DFT-r2SCAN gives TiGeO$_4$ (P2$_1$/c) an electrons per atom (filled shells, Ti 3d) of 1.9, a band centre from the valence band top (filled shells, Ti 3d) of -3.85 eV, an electrons per atom (filled shells, Ge 4s) of 0.6, a band centre from the valence band top (filled shells, Ge 4s) of -8.12 eV, an electrons per atom (filled shells, Ge 4p) of 0.9 and a band centre from the valence band top (filled shells, Ge 4p) of -5.19 eV.
DFT-r2SCAN predicts that Ag$_5$YbBa$_2$S$_6$ (C2/m) has an electrons per atom (filled shells, Ag 4d) of 9.8, a band centre from the Fermi level (filled shells, Ag 4d) of -3.53 eV, an electrons per atom (filled shells, Ba 5p) of 6.0, a band centre from the Fermi level (filled shells, Ba 5p) of -12.51 eV, an electrons per atom (filled shells, Yb 5d) of 1.9 and an electrons per atom (filled shells, Yb 4f) of 13.3.
DFT-r2SCAN predicts that Ag3Sn4 (C2/m) has an electrons per atom (filled shells, Ag 4d) of 9.8, a band centre from the Fermi level (filled shells, Ag 4d) of -5.39 eV, an electrons per atom (filled shells, Sn 5s) of 1.7, a band centre from the Fermi level (filled shells, Sn 5s) of -7.02 eV, an electrons per atom (filled shells, Sn 5p) of 2.6 and a band centre from the Fermi level (filled shells, Sn 5p) of -2.98 eV.
DFT-r2SCAN gives Pt$_{14}$PdMg (P4/mmm) an electrons per atom (filled shells, Pd 4d) of 9.2, a band centre from the Fermi level (filled shells, Pd 4d) of -2.93 eV, an electrons per atom (filled shells, Pt 5d) of 9.0 and a band centre from the Fermi level (filled shells, Pt 5d) of -3.34 eV.
DFT-r2SCAN gives CuPt$_4$Ca$_2$Si$_3$ (P$\bar{4}$m2) an electrons per atom (filled shells, Pt 5d) of 9.1, a band centre from the Fermi level (filled shells, Pt 5d) of -4.17 eV, an electrons per atom (filled shells, Cu 3d) of 9.8, a band centre from the Fermi level (filled shells, Cu 3d) of -2.80 eV, an electrons per atom (filled shells, Si 3p) of 3.1 and a band centre from the Fermi level (filled shells, Si 3p) of -4.10 eV.
DFT-r2SCAN predicts that CrVHf (Imma) has an electrons per atom (filled shells, Hf 5d) of 3.1, a band centre from the Fermi level (filled shells, Hf 5d) of -1.39 eV, an electrons per atom (filled shells, V 3d) of 3.9, a band centre from the Fermi level (filled shells, V 3d) of -1.17 eV, an electrons per atom (filled shells, Cr 3d) of 5.1 and a band centre from the Fermi level (filled shells, Cr 3d) of -1.68 eV.
r2SCAN+U+rVV10 predicts that MnFeBr6 (C2/c) has an electrons per atom (filled shells, Mn 3d) of 5.2, a band centre from the valence band top (filled shells, Mn 3d) of -3.85 eV, an electrons per atom (filled shells, Fe 3d) of 5.9, a band centre from the valence band top (filled shells, Fe 3d) of -6.05 eV, an electrons per atom (filled shells, Br 4p) of 5.4 and a band centre from the valence band top (filled shells, Br 4p) of -2.02 eV.
DFT-r2SCAN gives IrRhHf$_2$ (Cmcm) an electrons per atom (filled shells, Hf 5d) of 2.9, a band centre from the Fermi level (filled shells, Hf 5d) of -3.11 eV, an electrons per atom (filled shells, Rh 4d) of 8.3, a band centre from the Fermi level (filled shells, Rh 4d) of -3.11 eV, an electrons per atom (filled shells, Ir 5d) of 8.0 and a band centre from the Fermi level (filled shells, Ir 5d) of -3.36 eV.
r2SCAN+U gives VFeLi$_4$Te$_2$O$_{12}$ (P1) an electrons per atom (filled shells, Te 5p) of 1.2, a band centre from the valence band top (filled shells, Te 5p) of -5.62 eV, an electrons per atom (filled shells, O 2p) of 5.1 and a band centre from the valence band top (filled shells, O 2p) of -2.58 eV.
DFT-r2SCAN gives Ca$_2$CmNbO$_6$ (Pc) an electrons per atom (filled shells, O 2p) of 5.0 and a band centre from the valence band top (filled shells, O 2p) of -2.22 eV.
r2SCAN+rVV10 predicts that HgPbTl$_2$Cl$_4$ (C2/m) has an electrons per atom (filled shells, Tl 6s) of 1.9, a band centre from the valence band top (filled shells, Tl 6s) of -4.02 eV, an electrons per atom (filled shells, Tl 6p) of 0.9, an electrons per atom (filled shells, Pb 6s) of 2.0, a band centre from the valence band top (filled shells, Pb 6s) of -6.85 eV and an electrons per atom (filled shells, Pb 6p) of 1.2.
DFT-r2SCAN gives Ga$_3$ZnSr$_2$Ge$_4$ (P$\bar{4}$m2) an electrons per atom (filled shells, Ge 4s) of 1.4, a band centre from the Fermi level (filled shells, Ge 4s) of -8.62 eV, an electrons per atom (filled shells, Ge 4p) of 3.1 and a band centre from the Fermi level (filled shells, Ge 4p) of -3.29 eV.
r2SCAN+rVV10 predicts that AuCs$_6$H$_5$ (C2/m) has an electrons per atom (filled shells, Cs 5p) of 6.0, a band centre from the valence band top (filled shells, Cs 5p) of -8.40 eV, an electrons per atom (filled shells, Au 5d) of 9.9, a band centre from the valence band top (filled shells, Au 5d) of -2.39 eV, an electrons per atom (filled shells, H 1s) of 1.6 and a band centre from the valence band top (filled shells, H 1s) of -0.56 eV.
r2SCAN+rVV10 predicts that C$_9$H$_{11}$NO$_3$S (P2$_1$/m) has an electrons per atom (filled shells, N 2p) of 3.7, a band centre from the valence band top (filled shells, N 2p) of -6.36 eV, an electrons per atom (filled shells, S 3p) of 4.4 and a band centre from the valence band top (filled shells, S 3p) of -1.11 eV.
r2SCAN+rVV10 predicts that La3BiNTe (P21/m) has an electrons per atom (filled shells, Bi 6p) of 3.7, a band centre from the Fermi level (filled shells, Bi 6p) of -2.15 eV, an electrons per atom (filled shells, N 2p) of 3.8, a band centre from the Fermi level (filled shells, N 2p) of -2.82 eV, an electrons per atom (filled shells, Te 5s) of 1.6 and a band centre from the Fermi level (filled shells, Te 5s) of -12.04 eV.
DFT-r2SCAN predicts that Rh$_2$La$_2$O$_7$ (Fd$\bar{3}$m) has an electrons per atom (filled shells, O 2p) of 4.8 and a band centre from the Fermi level (filled shells, O 2p) of -3.42 eV.